DFT results

Within r2SCAN, La2Sc2Sn2N (I4/mmm) (on the lattice of La2Sc2Ge2N) is found to have a mean nearest-neighbour (NN) spacing of 2.567 Å and an average nearest-neighbor distance at the 9-coordinate Sn site of 3.112 Å.
Within HSE06, KCaBr3 (Cmcm) (biaxially strained by -2.25% in the (001) plane, cell otherwise fixed) is found to have a mean nearest-neighbour (NN) spacing of 2.956 Å, a d_min(Ca–first shell) of 2.871 Å and a maximum first-shell Ca–neighbour separation r_max of 2.896 Å.
TiAg2 (Cmmm) (lattice parameters set to TiRu2 values) was studied in PBEsol, where its mean nearest-neighbour (NN) spacing equals 2.663 Å and its average nearest-neighbor distance at the 12-coordinate Ag site equals 2.714 Å.
Rh3Cd2Sb (P-3m1) (on the lattice of Rh3Zn2Sb) was studied in r2SCAN, where its mean nearest-neighbour (NN) spacing equals 2.627 Å and its average nearest-neighbor distance at the 14-coordinate Cd site equals 2.835 Å.
Au2HPS4 (P1) (biaxially strained by +3% in the (001) plane, cell otherwise fixed) was studied in r2SCAN, where its mean nearest-neighbour (NN) spacing equals 1.945 Å, its d_min(H–first shell) equals 1.352 Å and its maximum first-shell H–neighbour separation r_max equals 1.352 Å.
YScAlN3 (P3m1) (+2.4% strain along the [1-100] axis, no transverse cell relaxation) was studied in r2SCAN, where its mean nearest-neighbour (NN) spacing equals 2.228 Å, its d_min(N–first shell) equals 2.153 Å and its maximum first-shell N–neighbour separation r_max equals 2.373 Å.
Within r2SCAN, VSiC2 (R3m) (lattice parameters set to MoSiC2 values) is found to have a mean nearest-neighbour (NN) spacing of 1.926 Å and an average nearest-neighbor distance at the 4-coordinate V site of 2.004 Å.
Within r2SCAN+D3(BJ), LiCuHfBr6 (R3) (shear strain of +0.75% between the [1-100] and [0001] directions) is found to have a mean nearest-neighbour (NN) spacing of 2.477 Å, a d_min(Hf–first shell) of 2.544 Å and a maximum first-shell Hf–neighbour separation r_max of 2.704 Å.
NbTiMo2 (F-43m) (on the lattice of NbWMo2) was studied in r2SCAN, where its mean nearest-neighbour (NN) spacing equals 2.760 Å and its average nearest-neighbor distance at the 8-coordinate Ti site equals 2.760 Å.
Ag2HSeI (P2_1/m) (lattice parameters set to K2HSeI values) was studied in r2SCAN, where its mean nearest-neighbour (NN) spacing equals 2.195 Å and its mean radius of the first coordination shell around the silver site equals 2.881 Å.
Within r2SCAN, Lu4NO3 (Pm-3m) (lattice parameters set to Sc4NO3 values) is found to have a mean nearest-neighbour (NN) spacing of 2.227 Å and an average nearest-neighbor distance at the 6-coordinate Lu site of 2.227 Å.
Nb2CSi (Imm2) (lattice parameters set to W2CSi values) was studied in r2SCAN, where its mean nearest-neighbour (NN) spacing equals 2.201 Å and its average nearest-neighbor distance at the 2-coordinate Nb site equals 2.365 Å.
Cu2GaBS4 (I-4) (+4.5% strain along the [100] axis, no transverse cell relaxation) was studied in HSE06, where its mean nearest-neighbour (NN) spacing equals 2.104 Å, its d_min(Ga–first shell) equals 2.311 Å and its maximum first-shell Ga–neighbour separation r_max equals 2.317 Å.
W2AlNi (Pmm2) (lattice parameters set to W2IrNi values) was studied in r2SCAN, where its mean nearest-neighbour (NN) spacing equals 2.586 Å and its average nearest-neighbor distance at the 12-coordinate Al site equals 2.709 Å.
Within r2SCAN, AgCuPS4 (I-4) (biaxially strained by -4.5% in the (001) plane, cell otherwise fixed) is found to have a mean nearest-neighbour (NN) spacing of 2.124 Å, a d_min(Ag–first shell) of 2.455 Å and a maximum first-shell Ag–neighbour separation r_max of 2.455 Å.
Within r2SCAN, D022 VPd3 (I4/mmm) (+2% biaxial strain in the (001) plane, other dimensions held) is found to have a mean nearest-neighbour (NN) spacing of 2.767 Å, a d_min(V–first shell) of 2.767 Å and a maximum first-shell V–neighbour separation r_max of 2.781 Å.